Calculated properties

Compound	Space group	Case	Theory	Result
L11 CuPt	-	at 12 GPa	LDA	DOS within ~0.2 eV of EF 0.396 states/eV per atom; ⟨vF⟩ 7.821 10⁵ m/s; polarization-averaged intraband plasma energy 7.367 eV; basal-plane Drude plasma energy ħω_p 8.242 eV; Drude plasma energy ħω_p along the c axis 5.195 eV; ρ × λ (directional average) 7.747 10⁻¹⁶ Ω m²
ZrNbCaSrO₆	F4̄3m	-	PBE	DOS within ~0.2 eV of EF 0.208 states/eV per atom